DFT results

Formula & Space group & System & Theory & Mean outward shift of the defect site's first shell of neighbours [Å] & Largest shift of a host atom [Å] \\
\hline
barium metastannate (BaSnO$_3$) & R-3 & neutral vacancy on the Ba sublattice, 40 atoms per supercell & DFT-r2SCAN & -0.010 & 0.529 \\
SrPd$_2$Ga$_3$ & P6/mmm & neutral vacancy on the Sr sublattice, 36 atoms per supercell & DFT-r2SCAN & -0.029 & 0.136 \\